The neutral point defect Va(P) in pyrite platinum diphosphide (periodic cell with 24 atoms) was studied in PW91 (remark: doubtful), where its net magnetic moment of the simulation cell (spin only) equals 0.070 Bohr magnetons and its maximum local spin moment equals 0.012 Bohr magnetons.

Within DFT (PBEsol), the (110) surface of Ti (Fm-3m) (5.7 Å film) is found to have a workfunction of 3.41 eV. In the lab, Ti (P63/mmc) shows a work function of 4.1 eV (polycrystal, preferred literature value).

Within r2SCAN meta-GGA, a sheet of trigonal lead dibromide (PbBr2) (P-3m1, No. 164) (3L) is found to have a valence band maximum below the vacuum level of 7.13 eV.

Within HSE06 hybrid DFT, a sheet of Sc2Ge2S5 (P-3m1) (2 layers) is found to have a theoretical smallest direct gap of 1.418 eV.

trigonal ordered In0.5Ga0.5P(11-20) surface (P3m1, No. 156) (4.0 Å thick film) was studied in r2SCAN meta-GGA, where its valence band maximum below the vacuum level equals 5.87 eV.

A sheet of trigonal GeSSe (P3m1, No. 156) (number of layers: 1) was studied in PBE+D3(BJ), where its average distance from each atom to its closest neighbor equals 2.477 Å, its thickness between the outermost atoms equals 2.910 Å and its cell parameter a equals 3.502 Å.

Within WC, a (010) film of tantalum(V) oxide (Ta2O5) (thickness t ≈ 13 Å) is found to have a conduction band minimum below the vacuum level of 4.91 eV.

Within DFT (PBEsol), the (010) surface of MnFeCo2 (Immm) (4.1 Å film) is found to have a DOS within ~0.2 eV of E_F of 0.941 states/eV per atom, a spin polarization near the Fermi level of -43.74 % and a maximum local spin moment of 3.571 Bohr magnetons.

trigonal InGa2PSb2(11-20) surface (P3m1, No. 156) (6.5 Å thick film) was studied in DFT (PBE), where its valence band maximum below the vacuum level equals 4.91 eV.

orthorhombic ordered Sn1.5Si1.5Ge2C (Pmm2, No. 25) was studied in DFT (PBE), where its DOS within ~0.4 eV of E_F equals 0.163 states/eV per atom.

The (100) surface of AuCu (Pmmn) (7.0 Å film) was studied in DFT-LDA (remark: doubtful: it includes the strain energy of another functional's geometry), where its surface formation energy equals 1.70 J m-2.

tetragonal ordered Hf0.5Zr0.5C(110) surface (P4/mmm, No. 123) (9.3 Å thick film) was studied in DFT (PBEsol), where its workfunction equals 4.08 eV.

rhombohedral ordered TiPtGe0.5Si0.5(11-20) surface (R3m, No. 160) (8.3 Å thick film) was studied in AM05 (remark: doubtful: the gap is so narrow that the bands may be crossed or inverted), where its theoretical smallest direct gap equals 0.100 eV.

The neutral point defect H(i) in monoclinic sodium bisulfide (NaHS) (P21/m, No. 11) (periodic cell with 36 atoms) was studied in r2SCAN meta-GGA, where its net magnetic moment of the simulation cell (spin only) equals 1 Bohr magnetons and its maximum local spin moment equals 0.298 Bohr magnetons.

The point defect Y(Sr) in tetragonal ordered SrHf0.5Zr0.5O3 (I4/m, No. 87) (1/6 substitution) was studied in PET-OMat-S+D3(BJ) (machine-learned potential), where its substitution energy E_sub equals 0.61 eV.

orthorhombic HfTiN(010) surface (Cmmm, No. 65) (14.9 Å thick film) was studied in rev-vdW-DF2, where its DOS within ~0.2 eV of E_F equals 0.755 states/eV per atom.